WMo3C4 [P-6m2] by DFT-r2SCAN → density of states within about 0.2 eV of the Fermi level 0.196 states/eV per atom
La2NiCuC (lanthanum nickel copper carbide) [#123] by DFT-r2SCAN → density of states within about 0.2 eV of the Fermi level 0.795 states/eV per atom, Drude plasma energy (mean over directions) 4.312 eV, Drude plasma energy (in the basal plane) 3.662 eV, Drude plasma energy (along c) 5.381 eV, resistivity times mean free path, ρλ (mean over directions) 11.87 10⁻¹⁶ Ω m², resistivity times mean free path, ρλ (in the basal plane) 16.81 10⁻¹⁶ Ω m²
intermetallic LaZn3 [#194] by DFT-r2SCAN → density of states within about 0.2 eV of the Fermi level 0.696 states/eV per atom
ordered W1.5Mo0.5Co [#42], in the unit cell of Nb3MoCo2 by optB88-vdW → density of states within about 0.2 eV of the Fermi level 1.044 states/eV per atom